First-principles data

- chalcopyrite CuBSe₂: r²SCANh net magnetic moment μ 0.00 μB per atom
- MnFeAl (#129), (102) surface plane: r²SCAN E_vac − EF 4.29 eV
- Ca₆N₃IBr₂ (#164): r²SCAN net magnetic moment μ 0.00 μB per atom
- ordered Mg₀.₂₅Hg₀.₂₅Cd₀.₅Te (#121): strained cells' stresses (r²SCAN+rVV10) longitudinal modulus M passed to AMSET 59 GPa
- α-BaCu₂S₂: Meep, on r²SCAN with the gap of HSE06 WGP ER (λ = 193 nm) 52.4 dB, WGP transmittance at 193 nm 27 %
- BaLa2ZnO5 (I4/mcm): r²SCAN bulk modulus K 118 GPa
- CsDyZnTe3 (Cmcm): r²SCAN mass density 5.60 g/cm³, ΔE vs. competing phases -25 meV atom⁻¹ [measured: density 5.803 g/cm³ (orthorhombic, 153 K, calculated from X-ray cell)]
- L12 Ni₃Ge: r²SCAN, intrinsic part, bands filled at 300 K r2SCAN spin Hall conductivity with spin polarization parallel to the spin current 0 ħ/e S/cm, intrinsic spin Hall conductivity calculated with r²SCAN 45 ħ/e S/cm
- V₃MoO₆ (#146): r²SCAN+U+rVV10, with HSE06's ε∞ ω_max(Γ) with LO–TO splitting 698 cm⁻¹
- NaAu₂Ga (#62), (100) surface plane: r²SCAN E_vac − EF 3.01 eV
- (C5H5NBr)(BF4) (C2/c): r²SCAN's bands fitted to HSE06's (with spin-orbit coupling) Eg of the adopted band structure in HSE06 with spin-orbit interaction 4.77 eV
- Zr₄CuP (#124): r²SCAN vF (rms) 2.94 10⁵ m/s, intraband plasma frequency for a-axis polarisation 2.55 eV, unscreened plasma frequency along b 2.55 eV, Drude plasma frequency for E ∥ c 3.74 eV
- Cs2WO4 (Pnma): r²SCAN+rVV10 bulk modulus K 26 GPa
- LiSr₂ReN₄ (#11), (101̄) surface plane: r²SCAN+rVV10 surface energy per unit area 0.68 J m⁻²
- Mn₂ScO₆ (#162), (101̄2) surface plane: r²SCAN surface energy per unit area 0.98 J m⁻²
- Sr₂Zr₇O₁₆ (#148), temperature: 300, mass of: Zr, mass: 178.5: Boltzmann equation in r²SCAN, with Zr's mass set to 178.5 relative coherence contribution to the lattice thermal conductivity at 300 K (BTE, r2SCAN, one element's mass changed) 11.05 %, four-phonon contribution to the total scattering rate of heat-carrying phonons at 300 K with one element's mass modified (BTE, r2SCAN) 3.9 %, phonon MFP at 50% κL accumulation at 300 K from the r2SCAN BTE with the atomic mass of one element modified 47.5 nm, r2SCAN phonon thermal conductivity in the a direction at 300 K from Boltzmann transport theory with one element's mass artificially altered 5.39 W/m·K, b-axis lattice thermal conductivity at 300 K (BTE, r2SCAN) with the atomic mass of one element changed 5.39 W/m·K, c-axis lattice thermal conductivity at 300 K from the Boltzmann transport equation in r2SCAN with the atomic mass of one element altered 6.27 W/m·K